Simulation summary

## Fe$_3$Co$_2$Pt$_4$Ni (110) surface in Pmm2, film 6.4 angstroms in thickness
MACE-MPA-0 (machine-learned potential) results
specific surface energy: 1.76 J/m2

## TlGaO$_2$ in C2/m
r2SCAN results
a-axis length: 10.40 angstrom
b: 3.438 angstrom

## Rb$_2$NiBr$_5$ (100) surface in I4mm, film 14.9 angstroms in thickness
PBEsol results
specific surface energy: 0.13 J/m2

## Ta$_6$Al$_7$ (10$\bar{1}$1) surface in R$\bar{3}$m, film 13.1 angstroms in thickness
HSE06 results
work function Φ: 3.98 eV